crystal, space group, case, functional, remark, result
underdense amorphous InGaZnO₄ of density 5.24 g/cm³, -, "In atom (bonded to 5 O; 3.00 Å from the defect) at an O vacancy holding two H (charge 0; as two H on metals; the missing O was bonded to 2 Ga and 1 Zn; nearest metals Zn at 1.7 Å, Ga at 2.0 Å, Ga at 2.7 Å, Zn at 2.8 Å and Zn at 3.5 Å)", LAK on r2SCAN geometries, "such values missed their lab check, which had only other elements; a learned potential made the glass; includes a lasting rearrangement of the glass", ¹¹⁵In NMR quadrupolar coupling parameter C_Q 227 MHz
molybdenum phosphide, P-6m2, "substrate-free layer, 3.02 nm thick, parallel to the (0001) plane, 19 atomic planes, both outermost planes P, [11-20] transport at 300 K", PBEsol on rescaled r2SCAN geometries, not checked against measurements, "ballistic conductance per unit width G/W 22.0 G₀/nm; ballistic conductance per unit area 0.568 ×10¹⁵ S/m²; Sharvin conductance per unit area relative to the bulk value 0.905; relative conductivity σ/σ_bulk (constant-τ approximation, same τ for both) 0.679"
hydroxylated monoclinic HfO₂(-111) (2.3 terminal OH and 2.3 bridging OH per nm²) with adsorbed SiF₂, -, "not dissociated, surface concentration 0.76E14 cm-2", r2SCAN+rVV10, -, net Bader charge of the adsorbate 0.13 e; adsorption-induced vacuum level shift 0.11 eV
ruthenium aluminide, Pm-3m, "substrate-free layer, 0.63 nm thick, parallel to the (110) plane, thickness: 3 atomic layers, top-side adsorbate: ordered H at 7.9 atoms/nm², temperature: 300 K, transport direction: [1-10]", DFT (r2SCAN), "not checked against measurements; magnetic here, unlike the bulk, perhaps spuriously; functionals differ widely on its moments", "ballistic conductance per unit width G/W 5.63 G₀/nm; ballistic conductance per unit area 0.689 ×10¹⁵ S/m²; Sharvin conductance per unit area relative to the bulk value 0.506; relative conductivity σ/σ_bulk (constant-τ approximation, same τ for both) 0.442; ratio of majority-spin to total ballistic conductance 51 %; ballistic conductance ratio G/G_clean (same crystallographic direction) 0.803"
gas-phase reaction AlBr2Cl → AlBrCl + Br, -, -, r2SCAN+rVV10//PBE0-D3(BJ), not checked against measurements, molar enthalpy of reaction at 298 K 403.5 kJ/mol
bare Mo(110), -, "benzoic acid adsorbed, 1.12 nm² cell, gas at 10 Pa", transition-state theory on rev-vdW-DF2//r2SCAN+rVV10, this method missed its lab check on desorption, "log10(θ) at adsorption-desorption equilibrium for the intact molecule, 250 °C, reactions ignored 0.0"
bare C54-TiSi₂(001) slab, -, "reaction SiMe3(NMe2) → SiMe3* + NMe2* (with further changes of bonds; SiMe3(NMe2) = (dimethylamino)trimethylsilane), slab cell with a surface area of 1.57 nm²", RPBE//r2SCAN+rVV10, not checked against measurements; other bonds change too; the slab has a lower form, adsorbed-product state energy with respect to the isolated reactants (with annealing of the surface) 0.27 eV
gas-phase reaction TiBr₄ + HI → TiBr₃I + HBr, -, -, ωB97M-V//ωB97X-D3(BJ), this method missed its lab check on activation energies, "enthalpy of activation at 298 K (singlet pathway, from separated reactants) 72.7 kJ/mol"